DFT results

Calculations on the band of the O-H stretch of hydrogen-bonded OH bonded to two Hf (one mode per cell) at the reacting site before the step O-H* + Ru(EtCp)(dmpd) → O-Ru(EtCp)* + Hdmpd (dmpd = 2,4-dimethylpentadienyl) on hydroxylated monoclinic HfO2(-111), with 2.3 terminal OH and 2.3 bridging OH per nm² (1.3 nm² cell) with r2SCAN+rVV10 yield an avg. bond length (stretching bonds) of 0.997 Å, a longitudinal interatomic force constant (Cartesian IFC) of the bond of 34.0 eV/Å² and a H···O hydrogen bond distance of 1.73 Å.
Calculations on the band of the B-O stretch of O bonded to B and Si (one mode per cell) at the reacting site after the step O-H* + BCl3 → O-BCl2* + HCl on alpha-cristobalite SiO2 (101) surface carrying 4.9 × 10¹⁴ single silanols/cm² (computational cell 1.6 nm² in area) with DFT (PBEsol) (remark: the product may have lower forms) yield an avg. bond length (stretching bonds) of 1.338 Å.
Calculations on the band of the Al-O stretch of O bonded to two Al and Ru (mixed with the Ru-O stretch of O bonded to two Al and Ru; one mode per cell) at the reacting site after the step O-H* + RuCp2 → O-Ru(C5H5)* + CpH on hydroxyl-terminated α-Al2O3(0001) (15.3 μ-OH/nm²) (computational cell 1.4 nm² in area) with rev-vdW-DF2 (remark: the product may have lower forms) yield an avg. bond length (stretching bonds) of 1.782 Å.
With r2SCAN+rVV10, we obtain for the band of the symmetric Pt-C stretch of CH3 bonded to Pt (one mode per cell) at the reacting site after the step Pt(MeCp)Me3 → C9H15Pt* + H* (Pt(MeCp)Me3 dissociates at a C-H bond of the ring's methyl) on bare Ru(0001) (1.0 nm² cell) (remark: the product may have lower forms) an avg. bond length (stretching bonds) of 2.036 Å and a longitudinal interatomic force constant (Cartesian IFC) of the bond of 11.2 eV/Å².
With DFT (PBEsol), we obtain for the band of the antisymmetric N-H stretch of weakly hydrogen-bonded NH2 bonded to Si (one mode per cell) at the reacting site after the step N-H* + SiMe3(NMe2) → N-SiMe3* + HNMe2 on amorphous Si3N4 with 4.3 NH2 and 4.3 NH per nm² (1.2 nm² cell) (remark: one small patch, and a learned potential made the glass; the product may have lower forms) an avg. bond length (stretching bonds) of 1.027 Å.
With DFT (PBEsol), we obtain for the band of the O-H stretch of OH bonded to Ga (one mode per cell) at the reacting site before the step O-H* + O-SiMe2(NMe2)* → (O)2SiMe2* + HNMe2 (earlier: SiMe2(NMe2)2 binds at O-H and loses NMe2 as HNMe2) on amorphous InGaZnO4 slab bearing 6.9 OH per square nanometer of surface (computational cell 1.2 nm² in area) (remark: one small patch, and a learned potential made the glass) an avg. bond length (stretching bonds) of 0.974 Å.
With DFT (PBEsol), we obtain for the band of the symmetric Mo-C stretch of CH2 bonded to C and three Mo (mixed with the skeletal bend at Mo bonded to C and 10 Mo; one mode per cell) at the reacting site after the step Et* → CH2=CH2* + H* (earlier: Et is adsorbed alone) on clean Mo(110) (computational cell 1.1 nm² in area) (remark: the product may have lower forms) an avg. bond length (stretching bonds) of 2.360 Å.
Calculations on the band of the O-H stretch of weakly hydrogen-bonded OH bonded to three La (the higher in wavenumber of 2 such; 2 modes per cell) at the reacting site before the step O-H* + HfCl4 → O-HfCl3* + HCl on hydroxylated h-La2O3(0001) (10.0 OH nm⁻²) (computational cell 1.2 nm² in area) with rev-vdW-DF2 (remark: one of several forms of this termination) yield an avg. bond length (stretching bonds) of 0.973 Å.
With r2SCAN+rVV10, we obtain for the band of the C-O stretch of O bonded to C and two W (the lower in wavenumber of 2 such; one mode per cell) at the reacting site after the step Mo(CO)6 → Mo(CO)5* + CO* on bare W(110) (1.1 nm² cell) (remark: the product may have lower forms) an avg. bond length (stretching bonds) of 1.393 Å, a longitudinal interatomic force constant (Cartesian IFC) of the bond of 20.5 eV/Å² and a contribution of the assigned motion to the band of 79 %.
With DFT (PBEsol), we obtain for the band of the symmetric C-H stretch of CH2 bonded to C and N (the higher in wavenumber of 2 such; 2 modes per cell) at the reacting site after the step Hf(NEtMe)4 → Hf(NEtMe)3* + NEtMe* on p(2×2) buckled-dimer reconstruction of clean Ge(100) (computational cell 1.3 nm² in area) (remark: another conformer than in r2SCAN+rVV10; the product may have lower forms) an avg. bond length (stretching bonds) of 1.110 Å.
Calculations on the band of the O-H stretch of OH bonded to Si (one mode per cell) at the reacting site after the step O-H* + MoO2Cl2 → O-MoO2Cl* + HCl on Si(111) slab bearing a single chemisorbed OH on every top-layer atom (computational cell 1.2 nm² in area) with rev-vdW-DF2 (remark: an idealized termination; the product may have lower forms) yield an avg. bond length (stretching bonds) of 0.976 Å.
Calculations on the band of the antisymmetric Pt-C stretch of CH3 bonded to Pt (2 modes per cell) at the reacting site after the step Pt(MeCp)Me3 → C9H15Pt* + H* (Pt(MeCp)Me3 dissociates at a C-H bond of the ring's methyl) on clean Ir(111) (computational cell 1.0 nm² in area) with r2SCAN+rVV10 (remark: the product may have lower forms) yield an avg. bond length (stretching bonds) of 2.047 Å and a longitudinal interatomic force constant (Cartesian IFC) of the bond of 10.7 eV/Å².